Calculated properties

the MoW2Ta2 (0001) surface [R-3m] (slab thickness = 13.7 Å) was studied in r²SCAN, where its surface formation energy equals 3.5 J/m².

Within HISS, a neutral Li-on-Mo antisite defect in layered MoLiO2 [R-3m] (supercell size: 28 atoms) is found to have a DOS near E_F (about ±0.4 eV) of 0.117 states/eV per atom.

the ZnCsAs (010) surface [C2/m] (slab thickness = 6.3 Å) was studied in GGA-PBEsol, where its electron affinity χ equals 2.8 eV.

Within GGA-PBEsol, Ga2ZnCuRh4 [P4/mmm] is found to have a DOS near E_F (about ±0.4 eV) of 0.645 states/eV per atom.